First-principles data

At the r2SCAN on HSE06 geometries level, Nᵢ-Cᵢ in diamond cubic Si (space group Fd3̄m) (charge 0, spin 1/2, about Cs symmetry, nucleus: Si with 4 Si at 2.33 to 2.36 Å, 3.15 Å from the atom with the most spin, mean of 2 alike) shows a net spin on the atom (in its Voronoi cell) of 0.036 electrons. According to DD-PBE0 on HSE06 geometries, Se on O's site in alpha-quartz SiO2 (space group P3221) (charge -1, spin 1/2, about C1 symmetry, nucleus: Si with 3 O at 1.67 to 1.69 Å and 1 Se at 2.43 Å, with the most spin) (remark: this charge is never the stable one) has a net spin on the atom (in its Voronoi cell) of 0.483 electrons. According to PBEsol on HSE06 geometries, V(Si)-N(C) in 4H-CSi (4H polytype, charge -2, spin 1/2, on the hexagonal site of C and the quasi-cubic site of Si, about C1 symmetry, nucleus: Si with 4 C at 1.83 to 1.90 Å, 1.83 Å from the atom with the most spin, the lower in isotropic coupling's size of 2 such) has a net spin on the atom (in its Voronoi cell) of 0.012 electrons. At the PBEsol on HSE06 geometries level, Mn on Si's site in β-Si3N4 (space group P63/m) (charge -2, spin 5/2, about Cs symmetry, nucleus: Mn with 4 N at 1.97 to 1.99 Å, part of the defect and with the most spin) shows a net spin on the atom (in its Voronoi cell) of 4.236 electrons. At the PBEsol on HSE06 geometries level, the Si(Hf) defect in polar orthorhombic HfO₂ (space group Pca2₁) (charge +1, spin 1/2, about C1 symmetry, nucleus: Hf with 7 O at 2.10 to 2.24 Å, 3.62 Å from the atom with the most spin) (remark: the electron may be partly the host's own) shows a net spin on the atom (in its Voronoi cell) of 0.000 electrons. According to r2SCAN on HSE06 geometries, V(Zn)-Sn(In) in GaInO₄Zn (space group P2/m) (Ga and Zn ordered in rows, charge 0, spin 1/2, on the In site with 6 O at a mean 2.19 Å, about C1 symmetry, nucleus: Sn with 6 O at 2.02 to 2.15 Å, part of the defect, 4.66 Å from the atom with the most spin) (remark: this charge is never the stable one) has a net spin on the atom (in its Voronoi cell) of 0.000 electrons.